{"compound": "amorphous 5:1:6 indium-gallium-zinc oxide", "system": "Zn atom (neighbours O at 1.98, 1.98, 2.04, 2.08 and 2.43 Å; nearest metal Zn at 2.90 Å), defect-free, quenched sample 4", "method": "HSE06 ΔSCF on r²SCAN geometries", "remark": "not checked against measurements; a learned potential made the glass", "Zn 2p core-level binding energy shift relative to the Zn average in the defect-free film [eV]": 0.07}